Simulation summary

ordered KIn0.5Al0.5Sn2 (Cc, #9), temperature: 900, bands: hse06, carriers: electrons, doping: 19 by phonons at Γ and the response to a field (r²SCAN+rVV10) -> static permittivity, as AMSET was given it 21.0, polar phonon's effective energy 8 meV
Hf2ZrGeO8 (I-42m, #121) by r²SCAN -> shear modulus 45 GPa, Young's modulus 126 GPa